Simulation summary

lead metaantimonate [P-31m] was studied in GGA-PBE, where its bulk modulus K equals 90 GPa.